Compound	Case	Theory	Remark	ΔE_diss(0 K) [eV]
the gas-phase dissociation PH(NMe2)⁻ → P(NMe2)⁻ + H	-	ωB97M-V//ωB97X-D3(BJ)	not checked against measurements	3.26
loss of Cl⁺ from gas-phase WCl4Br⁺ leaving neutral WCl3Br	-	ωB97M-V//ωB97X-D3(BJ)	not checked against measurements	6.86
gas-phase bond cleavage in SnCl4⁻ yielding SnCl3 + Cl⁻	-	ωB97M-V//ωB97X-D3(BJ)	not checked against measurements	2.40
reaction NbCl5(CO)⁺(g) → NbCl5(g) + CO⁺(g)	-	ωB97M-V//ωB97X-D3(BJ)	not checked against measurements	4.52
gas-phase dissociation SnMeF2⁺ → SnMeF⁺ + F	-	ωB97M-V//ωB97X-D3(BJ)	not checked against measurements	3.89
gas-phase dissociation SiH(OEt)⁻ → SiH + OEt⁻	-	ωB97M-V//ωB97X-D3(BJ)	not checked against measurements	3.37
gas-phase dissociation Ru(allyl)(CO)2⁺ → Ru(allyl)(CO) + CO⁺	-	ωB97M-V//ωB97X-D3(BJ)	not checked against measurements	8.89
loss of O⁺ from gas-phase PO(OH)2⁺ leaving neutral P(OH)2	-	ωB97M-V//ωB97X-D3(BJ)	not checked against measurements	11.11
the gas-phase dissociation Rh(C5Me5)(cod)⁺ → Rh(C5Me5) + cod⁺	cod: 1,5-cyclooctadiene	ωB97M-V//ωB97X-D3(BJ)	not checked against measurements; the double hybrid and the other functionals disagree	6.19
gas-phase dissociation Mo(cod)(CO)4⁻ → Mo(cod)(CO)3⁻ + CO	cod: 1,5-cyclooctadiene	ωB97M-V//ωB97X-D3(BJ)	not checked against measurements	0.23
the gas-phase dissociation SeMeBr⁻ → SeBr⁻ + CH3	-	ωB97M-V//ωB97X-D3(BJ)	not checked against measurements	1.72
unimolecular decomposition MoCl2(CO)2⁻ → CO + MoCl2(CO)⁻ in vacuum	-	ωB97M-V//ωB97X-D3(BJ)	not checked against measurements	1.90